| Compound | Symmetry | System | Method | Result |
|---|---|---|---|---|
| ZnAuAs | P-42m, tetragonal | - | r²SCAN | density 9.661 g/cm³; mean distance to the nearest neighbour 2.657 Å; lattice constant a 6.285 Å; lattice constant c 5.870 Å |
| CdNaI3 | R-3, rhombohedral | +1% biaxial strain in the (0001) plane | PBEsol+D3(BJ) | hole mass (harmonic mean over directions) 1.193 m_e |